Calculated properties

r2SCAN+U+rVV10 run on monoclinic MnNiI6 in C2/m finished: calculated band-gap energy = 0.00 eV
r2SCAN+U run on monoclinic PtMnSbO6 in Pc finished: number of electrons in occupied 5p states per Sb atom = 1.0, occupied Sb 5p band centre relative to the VBM = -6.24 eV, number of electrons in occupied 2p states per O atom = 5.0, occupied O 2p band centre relative to the VBM = -4.26 eV
r2SCAN run on orthorhombic Ga3ZnBa4 in Pmm2 finished: density of states at the Fermi energy = 0.77 per eV per atom
r2SCAN run on Ta3Ru4Al in P4/mmm finished: shear modulus = 110 GPa, E-modulus = 287 GPa, negative ratio of transverse to axial strain = 0.31, ρ = 13.3 g/cm³, B = 252 GPa, universal elastic anisotropy (A_U) = 0.10